First-principles data

formula & symmetry & system & method & average electron effective mass [mₑ] \\
\hline
CdGaPS & Cc & - & r2SCAN & 0.14 \\
Zn4P2Se & I-4m2 & - & r2SCAN & 0.17 \\
LiTlSe & P4/nmm & - & r2SCAN & 0.31 \\
Bi2InSe4I & R3m & - & r2SCAN & 0.42 \\
bismuth pentafluoride & I4/m & - & r2SCAN & 1.07 \\
RbZn4AsP2 & R-3m & - & r2SCAN & 0.31 \\
barium lanthanum magnesium oxide (BaLa2MgO5) & Immm & - & r2SCAN & 0.91 \\
Nb2O3Br4 & C2 & - & r2SCAN+rVV10 & 8.66 \\
thallium indium disulfide & I4/mcm & - & r2SCAN & 0.42 \\
calcium lead sulfide (Ca3PbS4) & R-3m & - & r2SCAN & 0.65 \\
manganese niobium oxide (MnNbO4) & I4_1md & - & r2SCAN+rVV10 & 5.11 \\
Bi2Br3Cl3 & R32 & - & r2SCAN+rVV10 & 0.51 \\
tetragonal perovskite TiSnO3 & - & - & r2SCAN+rVV10 & 1.24 \\
bismuth sulfoiodide & P4/mmm & - & r2SCAN+D4 & 0.09 \\
TlCdBO3 & P213 & - & r2SCAN & 2.19 \\
Ag4BrCl3 & Pm-3m & - & r2SCAN & 0.28 \\
hafnium diselenide & P-3m1 & - & r2SCAN & 0.49 \\
Th2N2Te & I4/mmm & - & r2SCAN & 0.80 \\
cristobalite-type BAsO4 & I-4 & - & r2SCAN & 0.67 \\
BiIBrCl & Pnma & - & r2SCAN+D4 & 0.64 \\
indium(I) iodide & P6_3/mmc & carriers: electrons & HSE06 with spin-orbit coupling where it matters & 0.26 \\
calcium magnesium telluride (CaMg3Te4) & R-3m & - & r2SCAN+rVV10 & 0.75 \\
PdZr2SeS3 & Pm & - & r2SCAN & 0.50 \\
double perovskite La2FeCrO6 & R-3 & - & r2SCAN+U & 4.45 \\